Simulation summary

Calculations on an O atom (bonded to 2 Ga and 2 Zn; 2.91 Å from the defect) (the higher in coupling of 2 such) at an O vacancy holding one H (charge +1; as H on metal; the missing O was bonded to 3 Ga; nearest metals Ga at 1.6 Å, Ga at 2.7 Å, Ga at 3.2 Å, Ga at 3.4 Å and Zn at 3.4 Å) in Ga-Zn-O in the amorphous phase (Ga:Zn at. ratio 2:1) with LAK on r²SCAN geometries (remark: such values missed their lab check; a learned potential made the glass) yield a ¹⁷O quadrupole coupling constant (C_Q) of 2.25 MHz.

Calculations on an O atom (bonded to 1 Ga and 3 Zn at 1.91 to 2.02 Å) in Ga-Zn-O in the amorphous phase (Ga:Zn at. ratio 1:2) (non-defective cell, melt-quench realization 4) with r2SCAN (remark: such values missed their lab check; a learned potential made the glass; the sign means little, as η is near 1) yield a ¹⁷O quadrupole coupling constant (C_Q) of -1.54 MHz and an asymmetry parameter of the nuclear quadrupole interaction of 0.99.